DFT results

Q: What does one-shot HSE06 on r2SCAN+rVV10 orbitals and geometries give for a slab model of the orthorhombic Pca21 HfO2 (010) surface (free-standing, 5 cation layers) (without surface passivation, polar axis along [001]) (remark: this method missed its lab check; it may have no barrier to the lower form; only metastable; the k-mesh can miss a band edge)?
A: The ionisation energy (from the bulk band edge, face with the higher vacuum level) is 8.59 eV and the ionisation energy (from the bulk band edge, face with the lower vacuum level) is 8.53 eV.

Q: What does r2SCAN+rVV10 on rev-vdW-DF2 geometries give for an ordered monolayer of the phosphonic acid C18H39O3P (R-PO(OH)2 → RPO3* + H2, R = octadecyl) on bare Cu(100) (5.26 molecules per nm², 2 per cell) (remark: this kind of calculation missed its lab check; such changes were mostly too negative)?
A: The change in work function on coating is 0.44 eV.

Q: What does r2SCAN+rVV10 give for the band of the antisymmetric deformation of CH3 bonded to Si (4 modes per cell) at the reacting site after the step O-H* + SiMe2(NMe2)2 → O-SiMe2(NMe2)* + HNMe2 on α-cristobalite SiO2(101) with 4.9 single silanols per nm² (1.6 nm² cell) (remark: not checked against measurements; the product may have lower forms)?
A: The infrared intensity (per cell, field normal to the surface) is 5.2 km/mol.

Q: What does PBEsol give for the Al vacancy on Al-terminated L10 TiAl(100) (ideal bulk truncation, energetically most favorable termination) (remark: not checked against measurements)?
A: The effective formation energy (against the bulk, stoichiometric crystal at 300 °C) is 0.99 eV.

Q: What does r2SCAN+rVV10 give for a C atom (bonded to O and 2 C, and to Si of the surface) of intact adsorbed hexafluoroacetylacetone (enol) on bare Si(100), with buckled dimers (p(2×2)) (coverage 0.85 per nm²)?
A: The bond length C-O is 1.44 Å, the shortest bond length C-C is 1.50 Å, the longest bond length C-C is 1.52 Å, the bond length C-Si (to the surface) is 1.95 Å and the height above the adsorbate-free surface's top heavy atom is 1.6 Å.

Q: What does HSE06 ΔSCF on r2SCAN geometries give for an In atom (neighbours O at 2.09, 2.13, 2.21, 2.22 and 2.40 Å; H at 2.00 Å; nearest metal In at 3.35 Å; 2.0 Å from the defect) at interstitial H (charge -1; as H on metal; nearest metals In at 2.0 Å, In at 2.0 Å, In at 2.6 Å, In at 2.8 Å and In at 3.4 Å) in In2O3 (amorphous) (remark: not checked against measurements; a learned potential made the glass; usually not the lowest form at this charge; without the cell's charged background, about 0.2 eV higher per unit of positive charge)?
A: The core-level In 3d binding-energy shift (relative to its element's mean in the defect-free film) is -0.30 eV.

Q: What does PBEsol ΔSCF on r2SCAN+rVV10 geometries give for an O atom (bonded to 3 Ti of the surface) of reacted O3 (split into O (on Ti) and O2 (on Ti)) on TiN(111), with a full layer of O in the places of the next N, and H on one O in three (coverage 1.08 per nm²) (remark: not checked against measurements; an idealized termination; other products may be lower)?
A: The core-level O 1s binding-energy shift (relative to O bonded to O in gaseous O3, after adding the adsorbate-free surface's work function) is -7.52 eV.

Task: estimate the r2SCAN+rVV10 result for the band of the Si-H stretch of SiH3 bonded to Si (the lower in wavenumber of 2 such; one mode per cell) at the reacting site after the step Si2H6(g) → Si2H5* + H* (at neighbouring atoms of two dimers in one row (bare Ge and bare Ge)) on bare Ge(001)-2×1 (cell area 2.6 nm²) (remark: the product may have lower forms).
Answer: harmonic wavenumber 2137 cm-1, anharmonic wavenumber (Morse estimate) 2052 cm-1 and harmonic wavenumber with D in place of H 1531 cm-1

Q: What does PBE0-D3(BJ)/SMD//B3LYP-D4 with no outer waters and a literature proton hydration energy give for the aqueous equilibrium [Bi(NH3)2(H2O)6]³⁺ ⇌ [Bi(NH3)2(OH)(H2O)3]²⁺ + 2 H2O + H⁺ (remark: the same calculation in ωB97M-V/SMD missed its lab check; the method's mean absolute error on like measurements is 4.1 log units)?
A: The pKa at 25 °C is -2.4.

Task: estimate the ωB97X-D3(BJ) result for gaseous ZrCl(OMe)2 (name: chlorodimethoxozirconium).
Answer: zero-point energy 2.297 eV

Q: What does r²SCAN give for wurtzite GaN with Ca on 16.7% of the cation sites and Ge on 16.7% of the cation sites (stress-free, one quasi-random Ga32Ca8Ge8N48 cell) (remark: not checked against measurements)?
A: The lattice constant a is 3.275 Å and the lattice constant c is 5.276 Å.

Q: What does HSE06 give for wurtzite ZnO with 58.3% Mg on the cation sublattice (fully relaxed Mg28Zn20O48 supercell, one special quasi-random structure) (remark: not checked against measurements)?
A: The static permittivity perpendicular to c (at fixed strain) is 6.35 and the static permittivity along c (at fixed strain) is 7.47.

Task: estimate the r2SCAN with HSE06 band edges result for H_{P} in zinc-blende AlP (space group F-43m).
Answer: zero phonon line (hole capture at charge 0) 1.19 eV, relaxation energy (hole capture at charge 0) 0.79 eV, mean phonon energy (hole capture at charge 0) 54 meV, lower bound on the Huang Rhys factor (hole capture at charge 0) 14.5 and classical barrier to nonradiative capture (hole capture at charge 0) 0.05 eV

Task: estimate the a mean-field microkinetic model on r2SCAN+rVV10//rev-vdW-DF2 (worse than guessing on published processes) result for thermal ALD of IrAl on Al/Ir-terminated IrAl(110) from Ir(CH2CHCH2)(CO)3, then Al(N(CH3)2)3, then H2 (doses: 10 Pa for 2 s then 100 Pa for 10 s then 100 Pa for 10 s, with 5 s purges) (remark: this model missed its lab check; growth from the precursor alone may be false; the model has no sink for the precursor's carbon, so any that stays limits growth; self-limited growth; the cycles swing, perhaps falsely, and their mean is taken).
Answer: net Al growth per cycle (300 °C) 5.0 atoms/nm² and net Ir growth per cycle (300 °C) 5.0 atoms/nm²

Task: estimate the optB88-vdW//rev-vdW-DF2 result for tetragonal Zr3Si (space group P42/n).
Answer: harmonic enthalpy of formation at 298 K -0.542 eV/atom

Task: estimate the PBE0-D3(BJ)//ωB97X-D3(BJ) result for the gas-phase dissociative ionization e⁻ + AlMe(SH) → Al(SH) + CH3⁺ + 2 e⁻ (remark: not checked against measurements).
Answer: thermochemical threshold energy at 0 K 11.81 eV

Task: estimate the HSE06 on r2SCAN geometries result for an O atom (bonded to 2 Ga and 1 Zn at 1.86 to 1.96 Å) in a-In–Ga–Zn–O with cation ratio In:Ga:Zn = 1:4:1 (no defects, quench #1) (remark: such values missed their lab check; a learned potential made the glass).
Answer: quadrupole coupling C_Q of ¹⁷O 6.36 MHz

Task: estimate the HSE06 on r2SCAN+rVV10 geometries result for polar orthorhombic (Pca21) ZrO2 with Al on 6.25% of the cation sites and compensating vacancies on 1.56% of the O sites (on a (001) polar-phase template at +1% epitaxial strain, in its own energetically favored orientation, one Zr30Al2O63 quasirandom configuration) (remark: not checked against measurements).
Answer: energy relative to the polar Pca21 film -4.9 meV per formula unit

Task: estimate the transition-state theory on r2SCAN+rVV10 result for the reaction SiH3(nBu) → C4H11Si* + H* (by C-H scission; SiH3(nBu) = butylsilane) on pristine W(110) (1.13 nm² surface unit cell, gas-phase pressure of 10 Pa) (remark: this method missed its lab check on sticking probabilities; a lower path may exist; assumes that the H is carried off; with estimated vibrations).
Answer: log10 of the net rate per site in s⁻¹, ignoring competing reactions (150 °C) 4.0, log10 of the net rate per site in s⁻¹, ignoring competing reactions (250 °C) 4.4, log10 of the net rate per site in s⁻¹, ignoring competing reactions (350 °C) 4.4 and log10 of the net rate per site in s⁻¹, ignoring competing reactions (450 °C) 4.3

Task: estimate the a collision-limit estimate on PBE0-D3(BJ) with Lindemann falloff result for the gas-phase reaction Ir(acac)(CO)2 → Ir(CO)2 + acac (acac: acetylacetonate) (remark: not checked against measurements; spin-orbit coupling is treated only roughly).
Answer: log10 of an upper bound on the rate constant in s⁻¹ (300 °C, in 100 Pa of N2) -18.8

Q: What does r2SCAN+rVV10 give for Cr single atom + V_S(top) in free-standing 1T-TiS2 monolayer (landing site when arriving from above)?
A: The Bader charge of Cr is 0.88 e, the Hirshfeld moment of Cr is 4.21 μB, the net spin moment is 2 μB, the shortest Cr-S distance is 2.29 Å and the shortest Cr-Ti distance is 3.15 Å.

Q: What does r2SCAN + SOC + Boltzmann transport with a constant mean free path give for Os2Al3 (space group I4/mmm) (r2SCAN structure) (remark: the same calculation in r2SCAN missed its lab check; so anisotropic that a polycrystal's value can lie far from the mean)?
A: The ordinary weak-field Hall coefficient at 295 K (negative if electron-like) (field along a) is 2.40 ×10⁻¹⁰ m³/C, the ordinary weak-field Hall coefficient at 295 K (negative if electron-like) (field along c) is 5.72 ×10⁻¹⁰ m³/C and the ordinary weak-field Hall coefficient at 295 K (negative if electron-like) (averaged over directions) is 3.51 ×10⁻¹⁰ m³/C.

Task: estimate the r2SCAN+rVV10 result for P42/nmc tetragonal Hf0.5Zr0.5O2 containing 6.25% indium and 6.25% tantalum on the metal sites (fully relaxed Hf14Zr14In2Ta2O64 supercell, one special quasi-random structure).
Answer: effective coordination number of In 5.8, mean bond length of In 2.168 Å, effective coordination number of Hf 6.4, mean bond length of Hf 2.129 Å, effective coordination number of Zr 6.5 and mean bond length of Zr 2.148 Å

Q: What does r2SCAN+rVV10 give for tetragonal (P42/nmc) HfO2 with Ti on 6.25% of the cation sites (clamped to the polar phase's (001) plane at -2% biaxial strain, in its own lowest orientation, one quasi-random Hf30Ti2O64 cell) (remark: not checked against measurements; the tetragonal cell is distorted, and is tetragonal only on average)?
A: The calculated band gap (counting any defect levels) is 3.86 eV.

Task: estimate the ωB97M-V/SMD//B3LYP-D4 result for the aqueous cleavage of the Si-O bond of Si(OH)3-OH by HF with HCl (1 M pre-complexed etchant, +3 explicit H2O, associative route) (remark: this method missed its lab check).
Answer: Gibbs energy of the third transition state relative to the separated reactants (Si-O breaks, 25 °C) 12.8 kJ/mol and Gibbs energy of the product complex relative to the separated reactants (25 °C) -14.6 kJ/mol

Task: estimate the CCSD(T)//ωB97X-D3(BJ) result for the gas-phase dissociative ionization e⁻ + EtCpH → C6H7⁺ (SMILES [CH2]C1=CC=CC1) + CH3 + 2 e⁻ (parent molecule: 1-ethylcyclopentadiene).
Answer: thermochemical threshold energy at 0 K 9.94 eV

Q: What does ωB97M-V//ωB97X-D3(BJ) give for the gas-phase dissociative electron attachment e⁻ + VO(OMe)3 → V(OMe)3 + O⁻ (remark: not checked against measurements)?
A: The thermochemical threshold energy at 0 K is 4.34 eV.

Q: What does ωB97M-V/SMD//B3LYP-D4 give for aqueous Ge–Ge hydrolysis of the germanium model cluster GeH(GeH3)F–GeH3 (pure water, 3 explicit water molecules added, via the associative pathway) (remark: this method missed its lab check; in ωB97M-V/SMD it lies below a neighboring minimum, so is no barrier from that side)?
A: The Gibbs energy of the third transition state relative to the separated reactants (H transfer, 25 °C) is 133.4 kJ/mol.

Task: estimate the HSE06 on r2SCAN geometries result for a Zn atom (neighbours O at 1.92, 1.97, 1.99 and 2.14 Å; nearest metal Ga at 3.00 Å; 4.4 Å from the defect) at an O vacancy (charge +1; the missing O was bonded to 4 Zn; nearest metals Zn at 1.7 Å, Zn at 1.7 Å, Zn at 2.2 Å, Zn at 3.2 Å and Zn at 3.3 Å) in amorphous Ga-Zn mixed oxide with a molar Ga-to-Zn ratio of 1:2 (remark: not checked against measurements; a learned potential made the glass; the structure isn't a minimum in HSE06; the isotropic part lacks core polarization; this form is never the stable one in HSE06).
Answer: isotropic ⁶⁷Zn hyperfine coupling 9.7 MHz, principal ⁶⁷Zn hyperfine value (smallest in size) 8.9 MHz, principal ⁶⁷Zn hyperfine value (middle in size) 9.0 MHz and principal ⁶⁷Zn hyperfine value (largest in size) 11.1 MHz

Task: estimate the scalar-relativistic PBE0 result for an isolated pair of neutral Ca and Lu atoms (lowest electronic state found, relative to the separate atoms) (remark: not checked against measurements).
Answer: interaction energy (2.2 Å apart) 2.027 eV, interaction energy (2.4 Å apart) 0.965 eV, interaction energy (2.6 Å apart) 0.289 eV and interaction energy (2.8 Å apart) -0.079 eV

Task: estimate the HISS result for O vacancy near the amorphous Al2O3/amorphous SiO2 interface (at a depth of 0.5 Å in amorphous Al2O3 from interface 2, 3-fold coordinated by Al) (remark: one site in one model; includes a wider rearrangement of the stack; not converged with the cell's size; a lower structure may be missing; the same calculation in HSE06 missed its lab check).
Answer: effective correlation energy U (charge +1) -0.92 eV

Task: estimate the LAK ΔSCF on r2SCAN geometries result for an In atom (with a share of the trapped electrons; neighbours O at 2.07, 2.19, 2.19, 2.23 and 2.41 Å; nearest metal In at 2.84 Å; 3.82 Å from the defect) at an O vacancy holding one H (charge -1; as H on metal; the missing O was bonded to 2 In and 1 Zn; nearest metals In at 1.9 Å, In at 2.0 Å, In at 2.6 Å, Ga at 3.2 Å and Ga at 3.3 Å) in amorphous InGaZnO4 (cooled at 270 K/ps) (remark: not checked against measurements; a learned potential made the glass; metals trap two of the electrons, and in HSE06 such forms are almost never as stable as charge +1; includes a lasting rearrangement of the glass; without the cell's charged background, about 0.2 eV higher per unit of positive charge).
Answer: core-level In 3d binding-energy shift (relative to its element's mean in the defect-free film) -0.59 eV